DFT results

When the interface between NbNi3 and AlGaN2(0001) is calculated with r2SCAN meta-GGA, the interfacial energy is 2.09 J/m^2.
When LaB6(111) (Pm-3m) on a TaN(11-20) (P-6m2) substrate is calculated with r²SCAN+rVV10, the W_sep is 3.31 J/m^2, the minimum interfacial distance is 2.24 Å and the work function of LaB6 minus that of TaN is -0.75 eV.
When the β-Al0.25Ga1.75O3/β-Al1.25In0.25Ga0.5O3 interface on β-Ga2O3(001) is calculated with a dielectric-dependent hybrid + SOC (remark: this method failed a lab check: barrier for holes), the valence band offset of β-Al0.25Ga1.75O3 with respect to β-Al1.25In0.25Ga0.5O3 is 0.219 eV.
When the Al2O3/Ru3Pd interface is calculated with r2SCAN meta-GGA (remark: a learned potential made the glass), the vacuum work function of the electrode cleaved from the insulator is 4.523 eV and the rigid work of separation is 1.316 J/m^2.